Al$_2$In$_3$N$_3$As$_2$ (space group Cm, no. 8), F$_{\mathrm{i}}$ (q = 0), calculated in a cell of 30 atoms
functional: r2SCAN
maximum atomic displacement in the host lattice: 0.265 angstrom

RbC (space group Pnma, no. 62), He$_{\mathrm{i}}$ (q = 0), calculated in a cell of 32 atoms
functional: HSE06
maximum atomic displacement in the host lattice: 0.137 angstrom

ordered Sn$_{0.4}$Ge$_{0.6}$ (space group I4$_1$, no. 80), Ge$_{\mathrm{i}}$ (q = 0), calculated in a cell of 30 atoms
functional: r2SCAN
maximum atomic displacement in the host lattice: 0.332 angstrom

Hf$_6$CN (space group P$\bar{3}$1c, no. 163), H$_{\mathrm{i}}$ (q = 0), calculated in a cell of 32 atoms
functional: r2SCAN
maximum atomic displacement in the host lattice: 0.019 angstrom